According to LAK on r²SCAN geometries, an O atom (bonded to 3 Ga; 2.82 Å from the defect) at interstitial H (charge -1; as a hydroxyl; nearest metals Ga at 2.5 Å, Ga at 2.5 Å, Ga at 2.6 Å, Ga at 2.6 Å and Ga at 2.9 Å) in amorphous indium gallium oxide with an atomic In:Ga ratio of 1:5 (remark: such values missed their lab check; a learned potential made the glass; metals trap two of the electrons, and in HSE06 such forms are almost never as stable as charge +1; includes a lasting rearrangement of the glass) has a nuclear quadrupole coupling constant C_Q of ¹⁷O of 5.27 MHz. According to r²SCAN, tin diffusion via vacancies in TiB2 in P6/mmm (on Ti's site, paired with a vacancy of Ti, rich limits set by the pure elements or spontaneous vacancies, ignoring other compounds) (remark: this method missed its lab check; may not be converged with the cell's size; an upper bound; diffusion in real samples may be far faster) has an E_a for diffusion, equilibrium c_v, Ti-rich of 10.38 eV and an E_a for diffusion, equilibrium c_v, B-rich of 7.02 eV.